Calculated properties

an As dangling bond (backed by two Ga and one In) with added F near the interface of Al2O3 on In0.5Ga0.5As(110), 1.0 Å into the In0.5Ga0.5As from interface 2, the lower (110) face of In0.5Ga0.5As against Al2O3; TASK (remark: one site in one model; a metastable level in HSE06; a lower structure may be missing; the passivant also bonds to other atoms; the passivant doesn't stay bonded at the defect; the defect moves or rebonds away from this site; its depth differs with its charge; the same calculation in HSE06 missed its lab check); (0/-1) charge transition level above the VBM of In₀.₅Ga₀.₅As: 0.15 eV